First-principles data

HSE06 predicts that an ultrathin sheet of MoTe2 (parallel bilayer, Te-on-Te stacking) has a calculated bandgap energy of 1.59 eV.
PBEsol gives FeW (P4/nmm) (superlattice period 2 + 2) (remark: not the ground state) a calculated bandgap energy of 0.00 eV.